DFT results

- La$_2$BaTe$_4$ (Cmcm, no. 63), arsenic replacing tellurium (next to 2 Ba and 2 La), substitution level 1/16: r2SCAN+D3(BJ)-ATM net spin magnetic moment per cell 1 μB, maximum local spin moment 0.570 μB